Computed values

[DFT (r2SCAN)] SnSr3Br4F4 [P4mm, No. 99]: electric field gradient Vzz at Sn = 3.54 ×10²¹ V/m², ηQ(Sn) = 0.00
[r2SCAN+SOC] SrK2P2O7 [P21/c, No. 14]: spin splitting ΔEVB = 0.00 meV, α (VB spin splitting) = 0.00 eV Å, spin-orbit-induced spin splitting in the conduction band = 0.00 meV, linear spin-splitting coefficient of the conduction band = 0.00 eV Å
[DFT (r2SCAN)] PtSc2As [Amm2, No. 38]: computed band-gap energy = 0.0 eV
[DFT (r2SCAN)] SrLaCo2Si2 [P4mm]: La 5d electron count per atom (filled states) = 2.3, normalized first moment of the occupied La 5d projected density of states about EF = -1.94 eV, La 4f electron count per atom (filled states) = 0.2, normalized first moment of the occupied La 4f projected density of states about EF = -1.73 eV, Co 3d electron count per atom (filled states) = 8.0, normalized first moment of the occupied Co 3d projected density of states about EF = -2.07 eV
[r2SCAN+rVV10] KSe2Br4 [P1, No. 1]: V/N = 34 Å³/atom
[r2SCAN+rVV10] TeI3Br [Pmn21]: minimum Te–Br interatomic distance = 2.56 Å, minimum Te–I interatomic distance = 2.80 Å
[r2SCAN+rVV10 shifted to the HSE06 gap] Sb2Se2S [R3m, No. 160]: n(E ⊥ c) at 589 nm = 6.10, RI at 589 nm (along c) = 4.97
[DFT (r2SCAN)] MgCu2K3F9 [P4/mmm, No. 123]: minimum Mg–F interatomic distance = 1.99 Å, minimum Cu–F interatomic distance = 2.00 Å, minimum K–F interatomic distance = 2.82 Å